When gaseous Ta(CH3)3ClF is calculated with ωB97X-D3(BJ), the dipole moment is 0.55 D. When a parallel bilayer of CdCl2 midway between AbC AbC and AbC BcA stacking (anion positions in capital letters, lowest atomic plane first) is calculated with r²SCAN+rVV10 (remark: not checked against measurements), the energy relative to AbC AbC stacking is 12.12 meV per unit cell and the interlayer spacing between the facing atomic planes is 3.104 Å. We ran rev-vdW-DF2 on the reaction RuCp2* → Ru(Cp)* + (Cp)* on Ru(10-15) precovered with 8.9 CO per nm² (slab cell with a surface area of 1.69 nm²) (remark: this method missed its lab check on clean surfaces' barriers; the saddle has no imaginary mode on a rigid slab) and found that its energy of the transition state less that on the clean surface, both relative to the gas is 2.58 eV. When a Zn atom (bonded to 4 O; 3.57 Å from the defect) (the higher in coupling of 2 such) at an O vacancy (charge 0; the missing O was bonded to 1 In and 3 Zn; nearest metals Zn at 1.7 Å, Zn at 1.7 Å, Zn at 1.7 Å, In at 2.5 Å and In at 3.4 Å) in amorphous In-Zn oxide (In:Zn = 1:5) is calculated with HSE06 on r²SCAN geometries (remark: such values missed their lab check; a learned potential made the glass), the quadrupole coupling C_Q of ⁶⁷Zn is 33.8 MHz. We ran rev-vdW-DF2 on WCl(ads) on Si-terminated t-WSi2(112) (O precoverage = 14.5 nm⁻²) (slab cell with a surface area of 1.24 nm²) (remark: the surface itself rearranges; the layer rearranges into a higher form than its reference, and a lower one may exist; the layer has a lower arrangement that the search missed; may include a further rebuilding of the surface) and found that its net Bader charge on the adsorbate is 0.95 e, its work function change on adsorption is 0.16 eV and its highest harmonic wavenumber of the adsorbate is 356 cm-1. We ran DD-r²SCAN + one-dimensional multiphonon theory with HSE06 coupling on titanium-site manganese in anatase (TiO2) (net spin moment: 2 μB for charge +1, 3 μB for charge 0) (remark: the same atoms are lower as another defect; the spin is unsure; may be a broken-symmetry spin state; other routes probably dominate; such values missed their lab check badly, and real capture can be far faster) and found that its direct multiphonon capture cross-section at 300 K (electron capture at charge +1) is 7.6e-22 cm². When Os on Mg's site in MgO in Fm-3m (charge +3, spin 3/2, about Oh symmetry, nucleus: Os with 6 O at 1.96 to 1.97 Å, part of the defect and with the most spin) is calculated with DFT-HSE06 (remark: transition-metal guests' couplings missed their lab check; much of the isotropic part may be the PAW potential's error; the PAW potential made test molecules' isotropic parts too large; the orbital term is left out, and may be large; the isotropic part lacks core polarization; in a test radical the isotropic part was over 25% off the all-electron value), the isotropic ¹⁸⁹Os hyperfine coupling a is -323 MHz. We ran DFT-PBEsol on randomly placed Ga atoms on Ir sites in Ir in Fm-3m (12.0 per 100 lattice sites) and found that its density is 20.9 g/cm³ and its volume change from the perfect crystal with as many sites (uncertain by 0.5 points or more) is 0.1 %. When B at a vacancy trap on the C sublattice of hexagonal AlTa2C in P6_3/mmc, #194 (B uptake from B2H6 with H2 evolution, at a site bordered by 6 Ta, counting the cost of creating the vacancy by moving one C to its elemental phase) is calculated with RPBE on rescaled r²SCAN geometries (remark: not checked against measurements), the solution energy (without zero-point energy) is 0.27 eV and the solution energy (with zero-point energy from r2SCAN) is -0.02 eV. We ran rev-vdW-DF2 on an ordered monolayer of the alcohol C12H26O (R-OH → RO* + ½ H2, R = dodecyl) on clean Al(111) single-crystal surface (Γ = 4.15 molecules nm⁻², 2/cell) (remark: not checked against measurements; a thicker slab binds a little more weakly) and found that its reaction energy per molecule (from the uncoated surface and the gas, negative if favourable) is -2.10 eV and its reaction energy per area (from the uncoated surface and the gas, negative if favourable) is -8.7 eV/nm². We ran PBE0-D3(BJ)/SMD//B3LYP-D4 on the aqueous cleavage of the Ti-N bond of Ti(OH)3-NHTi(OH)3 (a cluster model of the oxidised surface of a nitride of Ti) by water (helped by NH3) (1 M etchant, +3 explicit H2O, hydrolytic cleavage) (remark: this method missed its lab check; includes the metal's uptake of water; the metal may hold too few waters; forms with a further bridge, which can be much lower, were left out) and found that its Gibbs energy of the transition state relative to the separated reactants (Ti-N breaks, 25 °C) is -19.9 kJ/mol. When a top Co atom (originally bonded to 5 O) carrying 1 CH3COO (the surface has 1 H on its O atoms) on bare CoO(100) (1.42 nm² cell) is calculated with r²SCAN+rVV10, the Bader charge of the Co atom is 1.34 e, the total Bader charge of the ligands is -0.74 e, the outward displacement of the Co atom is 0.12 Å, the length of the Co atom's shortest bond to the surface is 2.05 Å and the number of the Co atom's remaining bonds to the surface is 4.